Relaxed structures from a DFT study of interstitial O near the interface of amorphous HfO2 on amorphous SiO2

They can include metastable forms and reference structures, such as a clean host or a free molecule. Learned potentials proposed many of the starting structures, and made any amorphous part.

A periodic cell (Hf40O151Si35), relaxed in r2SCAN:
226
Lattice="11 0 0 0 11 0 0 0 24.3671" pbc="T T T"
O 7.034 3.717 0.105
Hf 8.041 7.383 0.15
Si 7.989 2.396 0.201
Hf 3.333 10.781 0.22
O 1.209 3.293 0.576
O 0.823 8.749 0.583
O 7.017 1.277 0.929
Hf 4.338 7.614 0.904
O 9.309 2.817 1.089
Hf 10.595 4.634 1.145
O 6.248 8.054 1.219
O 1.647 0.287 1.266
O 9.044 8.728 1.401
Hf 10.828 10.42 1.393
O 8.722 5.853 1.494
Hf 7.263 10.104 1.478
O 3.995 0.906 1.87
O 3.471 9.306 1.859
O 9.008 0.159 1.979
Hf 2.241 2.118 2.069
O 0.656 5.876 2.281
O 4.16 3.39 2.52
O 3.448 6.727 2.482
Hf 5.654 1.968 2.699
O 0.158 1.386 2.914
O 5.841 10.805 2.927
O 7.376 3.023 2.982
O 0.197 9.139 3.008
Hf 9.237 1.889 3.114
O 9.817 4.133 3.229
Hf 7.903 4.981 3.212
Hf 1.622 7.632 3.22
O 7.542 9.138 3.298
O 1.512 3.461 3.411
Hf 9.333 8.281 3.412
Hf 3.731 10.467 3.498
O 5.979 5.509 3.628
Hf 4.008 5.097 3.675
O 2.545 1.014 3.917
Hf 0.386 4.982 4.337
O 8.347 6.665 4.34
O 8.176 0.592 4.366
O 10.915 7.098 4.407
O 2.754 8.768 4.452
O 5.353 1.695 4.628
O 2.19 5.981 4.59
Hf 6.674 10.094 4.848
Hf 1.116 1.965 4.993
O 9.996 2.32 5.17
O 4.685 10.181 5.219
O 3.883 3.883 5.316
O 9.272 9.088 5.313
O 7.643 4.42 5.445
O 6.144 8.167 5.441
O 4.478 6.287 5.571
O 0.285 0.151 5.696
Hf 6.542 6.216 5.706
O 1.276 3.867 5.822
O 10.178 5.289 6.037
Hf 9.202 0.324 6.08
Hf 4.117 8.367 6.122
Hf 9.825 7.293 6.224
Hf 4.45 2.196 6.338
O 2.425 1.629 6.609
Hf 9.08 3.605 6.578
Hf 2.756 5.146 6.585
O 7.296 10.634 6.698
O 8.044 6.794 7.066
O 0.468 8.021 7.126
O 8.378 1.817 7.157
Hf 0.82 10.063 7.246
O 2.775 9.717 7.336
O 3.148 7.017 7.445
O 4.889 0.552 7.534
O 5.925 2.878 7.58
O 9.794 10.293 7.769
O 3.426 3.672 7.929
O 5.08 8.738 7.887
O 10.994 3.032 7.993
O 1.261 5.479 8.028
O 5.833 5.761 8.053
Hf 6.769 0.963 8.227
Hf 1.822 2.23 8.491
O 8.785 4.229 8.493
O 0.875 0.453 8.703
Hf 1.665 7.386 8.795
Hf 4.021 10.323 8.935
Hf 7.784 6.035 8.955
Hf 5.116 3.993 9.221
Hf 10.812 4.608 9.228
O 9.792 6.486 9.216
Hf 4.893 7.351 9.321
O 3.319 1.252 9.491
O 0.414 8.919 9.58
O 6.098 10.436 9.606
O 8.436 1.107 9.652
O 3.174 8.474 9.655
Hf 10.08 10.788 9.744
O 6.928 7.597 9.807
O 3.78 5.771 9.909
O 5.97 2.188 10.032
O 6.862 4.625 10.189
O 1.374 3.494 10.269
O 1.044 6.231 10.482
Hf 7.973 2.908 10.562
O 9.04 9.252 10.658
O 9.843 3.676 10.892
Hf 10.384 7.652 10.873
O 3.99 3.609 10.969
Hf 7.037 9.347 11.019
O 10.828 0.857 11.181
O 3.888 10.559 11.247
O 5.106 8.291 11.274
Hf 4.191 1.645 11.373
Hf 2.556 5.004 11.403
Hf 0.263 2.583 11.915
O 8.936 6.596 11.853
Si 4.153 9.268 12.175
O 7.358 10.861 12.223
O 2.384 1.895 12.347
O 7.842 2.426 12.424
O 0.357 7.869 12.538
O 5.421 1.528 12.891
O 1.014 4.319 12.956
O 3.376 5.744 13.024
O 7.258 8.15 13.014
O 2.892 8.679 12.989
Si 6.991 1.186 13.06
Si 8.394 6.976 13.306
O 5.21 9.658 13.385
O 0.356 1.92 13.817
Si 1.891 1.455 13.867
O 2.029 10.881 14.01
Si 0.098 7.574 14.092
Si 6.05 8.479 14.095
O 7.698 5.789 14.152
O 5.225 7.141 14.25
O 9.701 4.166 14.3
O 9.496 7.64 14.279
Si 0.301 4.566 14.441
Si 4.229 5.873 14.371
Si 2.303 9.356 14.358
O 7.393 1.026 14.621
O 5.044 4.49 14.623
O 0.558 6.143 14.642
O 2.847 2.203 14.916
O 0.949 8.679 14.901
Si 8.443 4.753 15.165
O 8.013 9.515 15.319
O 6.69 8.921 15.547
O 3.404 9.29 15.537
Si 7.971 0.107 15.791
O 7.27 3.803 15.79
O 3.444 6.19 15.771
O 0.781 3.937 15.856
Si 5.651 3.87 16
O 9.499 0.419 16.176
O 5.03 2.4 16.323
Si 3.455 2.022 16.405
O 9.185 5.468 16.41
O 3.087 0.54 16.907
Si 3.434 9.974 17.002
O 7.124 0.268 17.138
O 0.568 1.582 17.09
Si 1.06 3.129 17.223
O 5.128 4.824 17.227
Si 4.188 6.162 17.22
O 2.674 3.064 17.388
O 5.23 7.374 17.501
Si 10.203 0.866 17.557
O 4.904 9.964 17.562
Si 8.963 5.819 17.962
O 2.491 9.095 17.971
O 7.582 6.572 18.101
Si 6.277 10.402 18.184
O 9.346 1.983 18.372
O 3.06 6.438 18.358
O 10.188 6.721 18.483
O 0.319 3.701 18.564
Si 6.42 7.517 18.596
O 6.997 9.027 18.639
O 10.404 10.637 18.595
O 8.826 4.488 18.857
Si 2.649 7.878 19.034
Si 9.85 3.299 19.175
O 6.019 0.33 19.468
O 1.25 7.677 19.755
Si 10.705 7.311 19.888
O 5.943 7.05 20.081
Si 9.926 10.272 20.109
O 3.719 8.364 20.164
O 9.912 8.671 20.273
O 8.447 10.825 20.407
Si 7.052 0.581 20.668
O 7.284 2.164 20.787
O 9.766 3.027 20.784
O 10.502 6.212 21.073
Si 4.772 7.546 21.089
O 10.927 10.97 21.176
Si 8.401 2.931 21.664
O 3.953 6.302 21.722
O 6.369 0.018 22.012
O 7.814 4.383 22.049
O 5.451 8.525 22.212
O 0.998 1.896 22.617
Si 10.661 6.593 22.648
O 1.023 7.533 22.637
Si 0.436 0.36 22.652
O 5.2 4.235 22.688
O 2.59 4.138 22.774
Si 3.877 5.16 22.885
Si 6.163 9.767 22.984
O 1.737 10.304 22.96
O 8.55 2.09 23.061
O 9.401 7.443 23.129
Si 6.678 4.659 23.182
Si 1.979 2.831 23.523
O 6.734 6.191 23.605
Si 1.6 8.7 23.559
O 10.773 5.343 23.686
O 3.201 8.628 23.841
O 7.521 9.369 23.779
O 10.451 0.044 23.863
O 3.113 1.829 24.113
O 3.913 5.928 24.297
O 5.278 10.301 24.253

A periodic cell (Hf40O151Si35), relaxed in r2SCAN:
226
Lattice="11 0 0 0 11 0 0 0 24.3671" pbc="T T T"
O 7.067 3.677 0.045
Hf 8.039 7.369 0.149
Si 8.026 2.364 0.168
Hf 3.401 10.775 0.248
O 1.205 3.296 0.588
O 7.062 1.257 0.913
Hf 4.369 7.565 0.906
O 1.003 8.675 0.881
O 9.324 2.79 1.085
Hf 10.574 4.606 1.158
O 6.268 8.043 1.181
O 1.754 0.272 1.41
O 9.038 8.71 1.417
O 8.698 5.849 1.506
Hf 7.285 10.11 1.471
Hf 10.892 10.518 1.617
O 3.667 9.345 1.822
O 4.061 0.945 1.863
O 8.992 0.14 2.067
Hf 2.331 2.177 2.064
O 0.631 5.87 2.272
O 4.137 3.408 2.522
O 3.409 6.742 2.462
Hf 5.668 1.977 2.722
O 5.867 10.845 2.942
O 0.103 1.298 2.956
O 7.37 3.05 2.963
Hf 9.189 1.901 3.144
Hf 1.536 7.649 3.14
O 9.786 4.136 3.229
Hf 7.878 5.004 3.224
O 0.127 9.188 3.15
O 7.479 9.121 3.291
O 1.446 3.448 3.383
Hf 9.27 8.287 3.419
Hf 3.725 10.488 3.474
O 5.95 5.527 3.619
Hf 3.977 5.136 3.671
O 2.574 1.079 3.919
Hf 0.357 4.987 4.331
O 8.12 0.623 4.389
O 8.304 6.678 4.362
O 10.859 7.089 4.375
O 2.735 8.785 4.358
O 5.347 1.741 4.639
O 2.147 5.996 4.568
Hf 6.652 10.092 4.854
Hf 1.092 1.958 4.975
O 9.963 2.331 5.165
O 4.659 10.197 5.199
O 3.834 3.903 5.296
O 9.191 9.104 5.325
O 7.612 4.432 5.446
O 6.095 8.168 5.438
O 4.431 6.298 5.547
O 0.247 0.162 5.711
Hf 6.5 6.222 5.722
O 1.241 3.868 5.809
O 10.149 5.302 6.035
Hf 9.162 0.338 6.089
Hf 4.061 8.384 6.076
Hf 9.786 7.304 6.208
Hf 4.406 2.227 6.327
O 2.382 1.649 6.604
Hf 9.056 3.62 6.582
Hf 2.711 5.166 6.562
O 7.256 10.652 6.708
O 8.013 6.813 7.061
O 0.425 8.04 7.106
O 8.339 1.839 7.153
O 2.725 9.74 7.294
Hf 0.768 10.082 7.273
O 3.107 7.038 7.417
O 4.849 0.58 7.501
O 5.879 2.912 7.564
O 5.028 8.767 7.843
O 9.741 10.322 7.782
O 3.385 3.705 7.911
O 10.937 3.068 7.986
O 1.222 5.498 8.02
O 5.804 5.785 8.015
Hf 6.721 1 8.212
Hf 1.772 2.273 8.468
O 8.742 4.253 8.494
O 0.822 0.499 8.709
Hf 1.627 7.406 8.771
Hf 7.758 6.059 8.944
Hf 3.976 10.347 8.893
Hf 5.071 4.027 9.206
Hf 10.774 4.642 9.228
O 9.762 6.516 9.211
Hf 4.853 7.38 9.275
O 3.277 1.288 9.439
O 0.391 8.958 9.545
O 8.388 1.153 9.646
O 3.133 8.497 9.614
O 6.041 10.467 9.568
Hf 10.025 10.846 9.747
O 6.887 7.628 9.764
O 3.752 5.802 9.883
O 5.922 2.227 10.011
O 6.812 4.666 10.18
O 1.337 3.544 10.256
O 1.028 6.285 10.486
Hf 7.92 2.949 10.562
O 9.005 9.283 10.629
O 9.793 3.72 10.894
Hf 10.372 7.704 10.859
O 3.94 3.651 10.966
Hf 6.992 9.366 10.963
O 10.768 0.913 11.188
O 5.054 8.319 11.221
O 3.812 10.58 11.19
Hf 4.107 1.671 11.322
Hf 2.554 5.076 11.424
O 8.952 6.622 11.847
Hf 0.231 2.64 11.896
Si 4.099 9.293 12.122
O 7.309 10.896 12.147
O 2.324 1.907 12.319
O 7.759 2.458 12.423
O 0.294 7.969 12.544
O 5.332 1.552 12.826
O 1.029 4.387 12.935
O 7.199 8.16 12.898
Si 6.894 1.199 12.994
O 3.447 5.878 13.002
O 2.852 8.703 12.957
Si 8.361 7.039 13.269
O 5.163 9.713 13.309
Si 1.831 1.456 13.836
O 0.326 2.007 13.805
O 1.881 10.876 13.941
O 7.699 5.839 14.119
Si 0.009 7.653 14.093
Si 6.093 8.632 14.055
O 9.673 4.173 14.26
O 9.399 7.803 14.261
Si 2.246 9.378 14.321
Si 0.265 4.601 14.4
Si 4.291 6.003 14.365
O 5.31 7.28 14.375
O 7.198 0.93 14.557
O 5.064 4.587 14.59
O 0.411 6.189 14.601
O 2.84 2.125 14.886
O 0.935 8.67 14.925
Si 8.425 4.782 15.121
O 6.974 9.338 15.199
O 9.342 10.865 15.409
O 3.377 9.366 15.468
Si 7.691 10.774 15.539
O 7.261 3.818 15.731
O 0.774 3.969 15.803
O 3.476 6.263 15.765
Si 5.645 3.897 15.945
O 5.026 2.422 16.245
Si 3.466 2.005 16.371
O 9.142 5.515 16.372
O 9.882 10.394 16.689
O 0.525 1.514 16.867
O 3.161 0.543 16.966
Si 3.521 9.977 16.951
O 7.354 0.086 17.074
Si 1.027 3.06 17.109
O 5.117 4.808 17.2
Si 4.214 6.168 17.214
O 2.635 3.031 17.323
O 5.059 9.944 17.318
O 5.3 7.336 17.526
Si 10.403 0.641 17.642
Si 8.975 5.716 17.959
O 2.638 9.091 17.962
Si 6.375 10.334 18.1
O 9.381 1.764 18.247
O 7.636 6.505 18.241
O 3.098 6.434 18.364
O 0.284 3.546 18.476
O 10.238 6.538 18.527
O 8.79 4.292 18.693
Si 6.446 7.447 18.668
O 6.989 8.965 18.698
O 10.858 10.744 18.91
Si 2.698 7.878 19.035
Si 9.814 3.114 19.053
O 6.09 0.331 19.324
O 1.269 7.702 19.707
Si 10.744 7.257 19.876
O 5.931 6.977 20.134
O 3.742 8.347 20.195
O 9.907 8.611 20.191
Si 10.024 10.218 20.205
O 8.534 10.825 20.257
Si 7.11 0.52 20.552
O 9.749 2.904 20.674
O 7.278 2.099 20.765
O 10.6 6.213 21.114
Si 4.765 7.504 21.131
O 10.841 10.77 21.472
Si 8.416 2.865 21.613
O 3.913 6.276 21.747
O 6.438 10.873 21.855
O 7.84 4.327 21.985
O 5.46 8.455 22.263
O 5.223 4.212 22.642
O 0.978 1.842 22.679
Si 10.657 6.602 22.69
Si 0.418 0.314 22.849
O 2.594 4.1 22.773
O 0.992 7.565 22.801
Si 3.89 5.113 22.89
Si 6.199 9.736 22.943
O 8.601 2.053 23.027
Si 6.712 4.622 23.127
O 9.381 7.454 23.105
O 1.722 10.274 23.179
Si 1.966 2.816 23.542
O 6.782 6.149 23.567
O 10.733 5.336 23.709
Si 1.629 8.659 23.763
O 7.541 9.367 23.776
O 3.246 8.58 23.871
O 10.465 0.065 24.091
O 5.311 10.383 24.146
O 3.104 1.838 24.158
O 3.956 5.854 24.316

A periodic cell (Hf40O151Si35), relaxed in r2SCAN:
226
Lattice="11 0 0 0 11 0 0 0 24.3671" pbc="T T T"
O 7.037 3.714 0.098
Hf 8.04 7.39 0.141
Si 7.994 2.395 0.195
Hf 3.343 10.779 0.222
O 1.195 3.284 0.581
O 0.843 8.739 0.609
O 7.022 1.277 0.922
Hf 4.341 7.602 0.906
O 9.31 2.818 1.086
Hf 10.588 4.637 1.141
O 6.247 8.069 1.204
O 1.652 0.281 1.274
O 9.043 8.73 1.395
Hf 10.832 10.424 1.404
O 8.717 5.859 1.49
Hf 7.265 10.114 1.47
O 3.505 9.315 1.848
O 3.996 0.912 1.872
O 9.009 0.16 1.98
Hf 2.237 2.116 2.074
O 0.655 5.873 2.279
O 4.152 3.394 2.526
O 3.442 6.734 2.488
Hf 5.651 1.974 2.706
O 0.155 1.38 2.912
O 5.845 10.817 2.927
O 7.375 3.027 2.977
O 0.186 9.146 3.018
Hf 9.236 1.892 3.114
O 9.811 4.137 3.225
Hf 7.898 4.985 3.21
Hf 1.608 7.632 3.217
O 7.535 9.143 3.29
O 1.506 3.458 3.418
Hf 9.323 8.286 3.409
Hf 3.73 10.47 3.495
O 5.973 5.513 3.626
Hf 4.001 5.102 3.678
O 2.543 1.016 3.921
Hf 0.382 4.981 4.337
O 8.338 6.67 4.339
O 8.175 0.598 4.366
O 10.905 7.099 4.401
O 2.751 8.774 4.437
O 5.35 1.708 4.634
O 2.181 5.987 4.592
Hf 6.675 10.097 4.848
Hf 1.117 1.966 5.003
O 9.997 2.324 5.168
O 4.685 10.184 5.214
O 3.876 3.891 5.321
O 9.258 9.092 5.314
O 7.637 4.424 5.442
O 6.14 8.171 5.437
O 4.471 6.293 5.573
O 0.282 0.155 5.71
Hf 6.536 6.221 5.705
O 1.27 3.872 5.829
O 10.173 5.294 6.031
Hf 9.198 0.332 6.082
Hf 4.108 8.374 6.115
Hf 9.816 7.296 6.22
Hf 4.447 2.208 6.347
O 2.423 1.642 6.619
Hf 9.076 3.612 6.577
Hf 2.748 5.15 6.59
O 7.291 10.644 6.699
O 8.037 6.795 7.066
O 0.454 8.028 7.126
O 8.374 1.824 7.157
O 2.766 9.728 7.322
Hf 0.81 10.07 7.266
O 3.14 7.022 7.448
O 4.885 0.561 7.528
O 5.921 2.881 7.598
O 9.784 10.32 7.782
O 3.425 3.685 7.935
O 5.069 8.745 7.875
O 10.99 3.037 8.008
O 1.251 5.482 8.042
O 5.827 5.753 8.058
Hf 6.766 0.975 8.231
Hf 1.821 2.247 8.502
O 8.79 4.243 8.481
O 0.88 0.464 8.72
Hf 1.65 7.392 8.796
Hf 4.011 10.335 8.928
Hf 7.782 6.024 8.955
Hf 5.111 3.996 9.241
Hf 10.801 4.613 9.241
O 9.787 6.492 9.227
Hf 4.875 7.351 9.303
O 3.328 1.279 9.49
O 3.158 8.482 9.639
O 0.41 8.938 9.571
O 6.081 10.44 9.588
O 8.427 1.127 9.665
O 6.908 7.585 9.795
Hf 10.074 10.811 9.756
O 3.778 5.771 9.913
O 5.962 2.189 10.059
O 6.87 4.614 10.201
O 1.371 3.52 10.284
O 1.051 6.264 10.508
Hf 7.952 2.889 10.63
O 9.029 9.259 10.634
O 9.822 3.684 10.91
Hf 10.385 7.676 10.877
O 3.99 3.624 11.002
Hf 7.02 9.328 10.984
O 10.814 0.891 11.194
O 5.071 8.294 11.25
O 3.852 10.566 11.225
Hf 4.181 1.649 11.385
Hf 2.57 5.037 11.435
Hf 0.266 2.614 11.927
O 8.955 6.604 11.862
Si 4.116 9.27 12.151
O 7.337 10.844 12.173
O 2.381 1.913 12.364
O 7.828 2.386 12.495
O 0.295 7.966 12.564
O 5.406 1.505 12.908
O 7.208 8.134 12.945
O 1.038 4.368 12.969
O 3.436 5.831 13.022
O 2.858 8.697 12.985
Si 6.968 1.123 13.077
Si 8.368 7.004 13.291
O 5.171 9.677 13.348
O 0.36 1.985 13.833
Si 1.879 1.475 13.882
O 1.966 10.897 13.997
O 7.705 5.797 14.131
Si 0.023 7.652 14.115
Si 6.072 8.567 14.086
O 9.704 4.163 14.303
O 9.409 7.751 14.286
Si 0.292 4.605 14.441
Si 4.271 5.947 14.386
O 5.291 7.214 14.371
Si 2.27 9.38 14.355
O 7.35 0.784 14.618
O 5.056 4.542 14.623
O 0.453 6.195 14.622
O 2.848 2.189 14.942
O 0.937 8.693 14.936
Si 8.441 4.761 15.149
O 6.877 9.223 15.306
O 3.389 9.351 15.516
Si 7.702 10.594 15.631
O 9.285 10.124 15.676
O 7.273 3.804 15.765
O 3.453 6.229 15.778
O 0.797 4.002 15.863
O 9.858 0.43 16.006
Si 5.66 3.897 15.99
O 5.042 2.427 16.317
Si 3.468 2.051 16.43
O 9.154 5.504 16.395
O 3.131 0.578 16.981
Si 3.508 10.014 16.982
O 7.39 0.05 17.148
O 0.624 1.636 17.122
Si 1.082 3.192 17.23
O 5.145 4.851 17.222
Si 4.193 6.181 17.228
O 2.698 3.127 17.388
O 5.043 10.021 17.366
O 5.235 7.389 17.546
Si 10.287 0.84 17.551
Si 8.957 5.816 17.958
O 2.621 9.129 17.993
O 7.599 6.604 18.145
Si 6.348 10.381 18.174
O 9.383 1.954 18.325
O 3.059 6.445 18.365
O 10.202 6.69 18.481
O 0.309 3.743 18.562
O 10.45 10.609 18.583
Si 6.398 7.479 18.675
O 8.8 4.457 18.81
O 6.905 9.003 18.807
Si 2.679 7.895 19.041
Si 9.842 3.285 19.14
O 6.059 0.407 19.371
O 1.248 7.74 19.715
Si 10.716 7.316 19.871
O 5.912 6.941 20.129
Si 9.935 10.263 20.095
O 3.737 8.347 20.195
O 9.892 8.661 20.252
O 8.466 10.857 20.357
Si 7.057 0.59 20.619
O 9.749 3.016 20.75
O 7.267 2.169 20.797
O 10.534 6.22 21.062
Si 4.761 7.505 21.128
O 10.932 10.944 21.178
Si 8.399 2.931 21.655
O 3.905 6.292 21.761
O 6.358 10.96 21.922
O 7.818 4.386 22.045
O 5.462 8.483 22.236
O 0.988 1.882 22.62
Si 10.664 6.596 22.642
O 1.019 7.543 22.643
Si 0.435 0.342 22.656
O 5.199 4.232 22.685
O 2.58 4.122 22.786
Si 3.866 5.138 22.91
Si 6.167 9.759 22.958
O 1.742 10.296 22.973
O 8.559 2.093 23.054
O 9.394 7.437 23.111
Si 6.679 4.657 23.178
Si 1.964 2.817 23.53
O 6.732 6.188 23.608
Si 1.607 8.694 23.577
O 10.773 5.347 23.681
O 3.21 8.613 23.844
O 7.524 9.382 23.767
O 10.45 0.022 23.865
O 3.104 1.825 24.12
O 5.28 10.335 24.205
O 3.917 5.896 24.328

A periodic cell (Hf40O151Si35, charge +1, net moment 1 μB), relaxed in r2SCAN:
226
Lattice="11 0 0 0 11 0 0 0 24.3671" pbc="T T T"
O 7.018 3.702 0.116
Hf 8.014 7.386 0.125
Si 7.982 2.386 0.194
Hf 3.292 10.765 0.234
O 0.789 8.7 0.531
O 1.183 3.298 0.632
O 7.021 1.261 0.934
Hf 4.316 7.601 0.913
O 9.3 2.815 1.088
Hf 10.55 4.65 1.121
O 6.222 8.06 1.228
O 1.584 0.271 1.283
Hf 10.792 10.334 1.316
O 9.032 8.718 1.395
O 8.703 5.841 1.471
Hf 7.256 10.103 1.477
O 3.951 0.887 1.897
O 3.421 9.285 1.876
O 9.032 0.148 1.982
Hf 2.203 2.092 2.103
O 0.628 5.851 2.314
O 4.13 3.374 2.526
O 3.419 6.712 2.503
Hf 5.636 1.962 2.689
O 5.828 10.806 2.928
O 0.184 1.484 2.974
O 7.366 3.002 2.984
O 0.196 9.115 2.987
Hf 9.234 1.883 3.11
O 9.796 4.127 3.229
Hf 7.87 4.97 3.183
Hf 1.629 7.639 3.255
O 7.542 9.149 3.299
Hf 9.322 8.276 3.416
Hf 3.725 10.45 3.507
O 1.576 3.475 3.572
O 5.948 5.489 3.621
Hf 3.976 5.075 3.674
O 2.515 0.967 3.937
Hf 0.337 5.005 4.316
O 8.325 6.653 4.303
O 8.182 0.587 4.375
O 10.906 7.107 4.426
O 2.756 8.761 4.486
O 5.338 1.712 4.622
O 2.168 5.966 4.641
Hf 6.675 10.107 4.848
Hf 1.079 1.878 5.015
O 9.988 2.311 5.188
O 4.686 10.199 5.234
O 3.857 3.897 5.344
O 9.257 9.068 5.327
O 7.624 4.421 5.425
O 6.149 8.182 5.444
O 4.477 6.309 5.58
O 0.27 0.1 5.713
Hf 6.549 6.226 5.687
O 1.269 3.844 5.866
O 10.183 5.28 6.024
Hf 9.188 0.312 6.105
Hf 4.141 8.398 6.147
Hf 9.846 7.305 6.248
Hf 4.456 2.199 6.344
O 2.433 1.623 6.614
Hf 9.049 3.607 6.561
Hf 2.829 5.216 6.618
O 7.285 10.649 6.703
O 8.051 6.78 7.048
O 0.496 8.033 7.127
O 8.395 1.818 7.184
Hf 0.812 10.07 7.311
O 2.769 9.723 7.384
O 3.223 7.038 7.506
O 4.89 0.57 7.552
O 5.936 2.89 7.58
O 0.079 3.135 7.809
O 9.777 10.28 7.793
O 3.441 3.688 7.936
O 5.103 8.769 7.906
O 1.286 5.525 7.983
O 5.845 5.767 8.057
Hf 6.769 0.98 8.247
Hf 1.869 2.24 8.508
O 8.828 4.242 8.479
O 0.814 0.533 8.711
Hf 1.691 7.418 8.81
Hf 7.795 6.047 8.951
Hf 4.051 10.326 8.969
Hf 5.131 4.004 9.235
Hf 10.832 4.652 9.194
O 9.817 6.517 9.168
Hf 4.907 7.357 9.326
O 3.322 1.252 9.502
O 0.438 8.95 9.566
O 6.12 10.457 9.621
O 8.444 1.133 9.667
O 3.193 8.487 9.685
O 6.947 7.613 9.793
Hf 10.057 10.819 9.774
O 3.799 5.777 9.922
O 5.978 2.204 10.04
O 1.367 3.495 10.222
O 6.884 4.636 10.185
O 1.044 6.223 10.444
Hf 7.984 2.925 10.588
O 9.052 9.26 10.67
O 9.866 3.685 10.848
Hf 10.389 7.667 10.86
O 3.987 3.611 10.97
Hf 7.047 9.353 11.041
O 10.822 0.854 11.22
O 5.125 8.298 11.271
O 3.916 10.571 11.258
Hf 4.202 1.653 11.4
Hf 2.566 5.01 11.415
O 8.938 6.591 11.8
Hf 0.271 2.594 11.915
Si 4.173 9.27 12.184
O 7.382 10.879 12.221
O 2.385 1.909 12.345
O 7.864 2.441 12.444
O 0.383 7.831 12.51
O 5.443 1.543 12.898
O 1.026 4.333 12.94
O 3.391 5.758 13.017
O 7.27 8.138 12.992
O 2.903 8.689 12.983
Si 7.013 1.194 13.077
Si 8.401 6.954 13.267
O 5.241 9.654 13.385
O 0.364 1.951 13.818
Si 1.892 1.464 13.871
O 2.014 10.887 13.986
O 7.702 5.764 14.1
Si 0.112 7.559 14.072
Si 6.077 8.469 14.096
O 5.242 7.139 14.249
O 9.507 7.613 14.232
O 9.716 4.171 14.287
Si 2.298 9.366 14.348
Si 0.316 4.564 14.441
Si 4.239 5.875 14.373
O 7.402 1.022 14.634
O 5.043 4.486 14.615
O 0.581 6.14 14.639
O 2.861 2.196 14.915
O 0.939 8.685 14.87
Si 8.446 4.752 15.144
O 8.052 9.513 15.284
O 6.745 8.894 15.538
O 3.395 9.302 15.525
Si 8.005 0.095 15.79
O 7.275 3.802 15.769
O 3.45 6.195 15.766
O 0.791 3.936 15.855
Si 5.657 3.868 15.992
O 9.532 0.428 16.153
O 5.043 2.396 16.318
Si 3.468 2.02 16.41
O 9.168 5.491 16.383
O 3.096 0.541 16.916
Si 3.45 9.976 16.995
O 0.589 1.584 17.091
O 7.182 0.232 17.152
Si 1.075 3.131 17.227
O 5.133 4.824 17.215
Si 4.185 6.156 17.221
O 2.689 3.071 17.384
Si 10.22 0.866 17.546
O 5.218 7.374 17.516
O 4.939 9.968 17.503
Si 8.95 5.82 17.943
O 2.521 9.091 17.97
O 7.56 6.551 18.107
Si 6.294 10.386 18.179
O 9.362 1.978 18.366
O 3.051 6.423 18.355
O 10.166 6.737 18.46
O 0.33 3.703 18.566
Si 6.407 7.5 18.614
O 10.403 10.627 18.576
O 6.985 9.008 18.668
O 8.834 4.482 18.829
Si 2.646 7.867 19.028
Si 9.857 3.299 19.166
O 6.018 0.323 19.454
O 1.236 7.675 19.729
Si 10.69 7.317 19.865
O 5.928 7.027 20.098
Si 9.926 10.276 20.092
O 3.703 8.343 20.176
O 9.911 8.677 20.273
O 8.452 10.835 20.406
Si 7.046 0.575 20.658
O 7.269 2.16 20.787
O 9.753 3.034 20.777
O 10.476 6.212 21.047
Si 4.756 7.529 21.1
O 10.943 10.984 21.146
Si 8.389 2.929 21.655
O 3.937 6.291 21.749
O 6.36 0.007 22.001
O 7.796 4.376 22.058
O 5.432 8.512 22.227
Si 0.424 0.356 22.631
Si 10.649 6.59 22.618
O 1.017 7.523 22.59
O 0.971 1.897 22.658
O 5.177 4.216 22.709
O 2.565 4.131 22.817
Si 3.859 5.146 22.906
Si 6.13 9.77 22.98
O 1.729 10.301 22.959
O 8.545 2.089 23.058
O 9.392 7.434 23.127
Si 6.658 4.642 23.188
Si 1.593 8.68 23.52
Si 1.947 2.832 23.567
O 6.712 6.175 23.617
O 10.771 5.345 23.669
O 10.416 0.003 23.816
O 3.185 8.615 23.848
O 7.488 9.372 23.789
O 3.069 1.825 24.173
O 5.237 10.315 24.244
O 3.902 5.912 24.324
